We ran r2SCAN on the Hf-Pd compound HfPd₃ (Pm3̄m) and found that its lattice constant a is 3.981 Å, its density is 13.10 g/cm³, its mean distance to the nearest neighbour is 2.815 Å and its mean distance from Pd to its 12 nearest neighbours is 2.815 Å. When Au3In (Pmmn) (at 9 GPa) is calculated with r2SCAN+SOC, the density of states within about 0.2 eV of the Fermi level is 0.281 states/eV per atom. We ran SevenNet-l3i5 (machine-learned potential) on the silver zinc hafnium telluride Ag₂ZnHfTe₄ (I4̄) and found that its formation energy is -0.37 eV/atom. When the Nb-Pt compound Nb₇Pt (I4/mmm) is calculated with PBEsol+SOC, the density of states within about 0.2 eV of the Fermi level is 0.807 states/eV per atom.